The (11-20) surface of SnGe2SeTe2 (P3m1) (8.3 Å film) was studied in DFT-PBE, where its ionization energy equals 4.63 eV. orthorhombic GeO4Si (110) (C222_1) (10.2 Å thin film) was studied in DFT-PBE, where its ionization energy equals 8.33 eV. Within r2SCAN+D3(BJ), orthorhombic AlAs3GaIn (010) (Imm2) (8.3 Å thin film) is found to have an ionization energy of 5.24 eV. Within PBE+D3, tetragonal Cd2S2SeZn (100) (I-4m2) (6.1 Å thin film) is found to have an ionization energy of 5.57 eV. In the lab, In2O3 (Ia-3) shows an ionisation energy of 8.15 eV. Within DFT (LDA), the (0001) surface of corundum-type In2O3 (R-3c) (7.3 Å film) is found to have an ionization energy of 7.35 eV. Within HSE06@PBE, a sheet of Janus SnSSe (P3m1) (5 layers) (remark: doubtful) is found to have an ionization energy of 6.84 eV. Within DFT-PBE, a freestanding sheet of Bi2Sb2Se3Te3 (remark: doubtful) is found to have an ionization energy of 5.60 eV. Within DFT-PBE, a sheet of HfZr3S12 is found to have an ionization energy of 5.94 eV. Within DFT-PBEsol, trigonal Mg2STe (11-20) (P3m1) (10.7 Å thin film) is found to have an ionization energy of 5.66 eV. Within DFT-PBEsol, monoclinic Cs2KRbS6 (010) (Cm) (15.3 Å thin film) is found to have an ionization energy of 4.47 eV. Within r2SCAN+rVV10, a freestanding sheet of monoclinic MoS2Te2W (Cm) (number of layers: 2) is found to have an ionization energy of 5.12 eV. Within revPBE+D3(BJ), a freestanding sheet of rhombohedral BiSbSeTe2 (R3m) (number of layers: 2) (remark: doubtful) is found to have an ionization energy of 4.72 eV. A freestanding sheet of GeSSe3Sn was studied in HSE03, where its ionization energy equals 6.26 eV. Within DFT-HSE06, a freestanding sheet of monoclinic GeSe6Sn2 (C2/m) (layer number N = 1) is found to have an ionization energy of 6.33 eV. A sheet of SnGeSSe (P21/m) (1 layer) was studied in rev-vdW-DF2, where its ionization energy equals 4.96 eV. The (010) surface of M'-YTaO4 (P2/c) (10.8 Å film) was studied in HSE06@PBE, where its ionization energy equals 8.84 eV. Within PBE+D3, 2H-carborundum (10-10) (8.0 Å layer with hydrogen surface passivation) is found to have an ionization energy of 4.98 eV. Within DFT-PBEsol, monoclinic SSeZn2 (010) (Cm) (9.7 Å thin film) is found to have an ionization energy of 5.88 eV. orthorhombic AgLi2Sb (100) (Cmcm) (12.1 Å thin film) was studied in revPBE+D3(BJ), where its ionization energy equals 3.21 eV. Within DFT-PBEsol, the (0001) surface of α-Ga2O3 (R-3c) (4.5 Å film) is found to have an ionization energy of 6.21 eV. The (11-20) surface of Mg2Zn2S3Se (P3m1) (9.9 Å film) was studied in r2SCANh, where its ionization energy equals 6.46 eV. As measured, the (110) surface of InSb (F-43m) has an ionisation energy of 4.77 eV (single crystal, (110) face, photoelectric threshold). zincblende indium monoantimonide (110) (4.7 Å thin film) was studied in DFT-PBE, where its ionization energy equals 4.79 eV. β-trisilicon tetranitride (0001) (7.3 Å thin film) was studied in DFT-PBE, where its ionization energy equals 5.77 eV. The (110) surface of BN (F-43m) (9.0 Å film) was studied in PBE0@PBE, where its ionization energy equals 7.96 eV. A sheet of InGaSe2 (Cm) (1 layer) was studied in PBE+D3(BJ), where its ionization energy equals 5.80 eV. Within HSE06@PBE, monoclinic AsGaInP (010) (Pm) (18.3 Å thin film) is found to have an ionization energy of 5.39 eV. Experimentally, BiSeI (Pnma) has an ionisation energy of 6.3 eV (approximate; BiOI contamination observed on sample surface). The (010) surface of BiSeI (Pnma) (6.3 Å film) was studied in DFT (LDA), where its ionization energy equals 5.76 eV. Within HSE03, tetragonal scheelite bismuth vanadium tetraoxide (001) (I4_1/a) (11.6 Å thin film) is found to have an ionization energy of 7.89 eV. Within DFT-PBE, rhombohedral As2Ga5Sb3 (11-20) (R3m) (6.3 Å thin film) is found to have an ionization energy of 4.63 eV. monoclinic InN4ScY2 (010) (C2/m) (8.4 Å thin film) was studied in DFT-PBEsol, where its ionization energy equals 3.54 eV. Experiment gives PbS (Fm-3m) an ionisation energy of 5 eV (photoemission threshold). Within DFT-HSE06, the (001) surface plane of galena (lead monosulfide) (18.0 Å thin film) is found to have an ionization energy of 4.86 eV. Within PBE+D3(BJ), a sheet of Ga6Se5S (remark: doubtful) is found to have an ionization energy of 5.62 eV.